First-principles data

Q: What does DFT (LDA) give for a (010) slab of orthorhombic La3Bi2Te (Immm, No. 71) (d_slab = 9.8 Å) (remark: doubtful)?
A: The density of states within about 0.2 eV of the Fermi level is 0.304 states/eV per atom.

Q: What does DFT (r2SCAN) give for a (001) film of CrAl2 (about 12 Å thick, with Mg for the outermost Al)?
A: The density of states within about 0.2 eV of the Fermi level is 0.464 states/eV per atom, the spin polarisation near the Fermi level is -4.76 % and the largest spin moment on one atom is 3.546 μB.

Task: estimate the HSEsol result for the (010) surface of WMoSiGe3 (Cm) (9.8 Å film).
Answer: density of states within about 0.2 eV of the Fermi level 0.449 states/eV per atom

Q: What does DFT-PBEsol give for Sn3Ge2Si (Cm)?
A: The density of states within about 0.2 eV of the Fermi level is 0.020 states/eV per atom.